Simulation summary

The (100) face of rock-salt TiN was studied in r2SCAN, where its r2SCAN energy change on adsorption of H₂O without dissociation equals -0.56 eV.
TaBSe in R3̄m was studied in rev-vdW-DF2, where its ρ equals 9.98 g/cm^3, its E_hull (compound itself excluded from the hull) equals -46 meV atom⁻¹ and its D(E_F) equals 0.19 per eV per atom.
The (101̄3) face of Nb₂SrBa₃O₉ in P6₃/m was studied in r2SCAN (remark: may be polar), where its surface energy γ equals 0.97 J m-2.
Within r2SCAN, a neutral vacancy on the Cd sublattice in Cd₂CaAs₂ in P3̄m1 is found to have a change in total supercell magnetisation on introducing a vacancy of 0.00 μB.
Ge₅F₁₂ in P2₁/c was studied in HSE06, where its calculated E_gap equals 5.83 eV.
RuCo in Pmma was studied in r2SCAN, where its volume per atom equals 12.1 A^3/atom.
delafossite AgScO2 in R-3m was studied in HSE06, of the electrons alone, at long wavelengths, where its refractive index anisotropy (Δn) equals 0.086 and its optical index n equals 2.188.
MoTiZr in Imma was studied in r2SCAN, where its ρ equals 7.02 g/cm^3, its E_hull (compound itself excluded from the hull) equals 23 meV atom⁻¹ and its D(E_F) equals 1.15 per eV per atom.
Sn₃Bi₂Se₆ in R3̄m was studied in r2SCAN with spin-orbit coupling, where its E_inv (r2SCAN, negative for inverted bands) equals 0.16 eV.
Within HSE06, GaBe₂CuTe₄ in I4̄ is found to have a net spin moment of 0.00 μB per atom.
Rh₃NiCe₂ in R3̄m was studied in r2SCAN+rVV10, where its elongation of the equilibrium morphology equals 1.05, its flatness of the Wulff polyhedron equals 1, its area fraction of the dominant facet family in the Wulff shape equals 36 %, its area-weighted mean surface energy from the Wulff construction equals 1.82 J m-2, its ΔE_f (5 nm particle) equals -0.431 eV atom⁻¹ and its Wulff shape sphericity Ψ equals 0.97.
Within r2SCAN, CuFe₃₁ in Fm3̄m is found to have a modulus of rigidity (G) of 59 GPa and a modulus of elasticity of 159 GPa.
Within r2SCAN, the (110) face of CdMg₂TeSe₂ in Cmc2₁ (remark: on (110), next to Cd and Se) is found to have a r2SCAN activation energy for dissociation of adsorbed H₂ of 1.55 eV, a kinetic barrier to dissociative adsorption of H₂ gas with the r2SCAN meta-GGA of 1.45 eV, an adsorption energy ΔE_ads of H₂ dissociated into neighboring fragments, calculated with r2SCAN of 1.33 eV and a r2SCAN transition-state energy for H₂ dissociation of 1.45 eV.
An interstitial H atom in Zr₆ON in R32 was studied in PBEsol, where its single-atom hydrogen binding energy in the host equals 0.85 eV, its relaxation volume of one H interstitial equals 0.7 Å3 and its change in total magnetization of the cell upon insertion of one H atom equals 0.00 μB.
The (100) face of AuCu₄Er in F4̄3m was studied in r2SCAN (remark: on the Er side of (100), with the saddle 0.74 eV below the gas), where its kinetic barrier to dissociative adsorption of H₂O gas with the r2SCAN meta-GGA equals 0.00 eV.
Within r2SCAN+rVV10, Pb3Bi2Te2Se4 in R-3m is found to have a net spin moment of 0.00 μB per atom.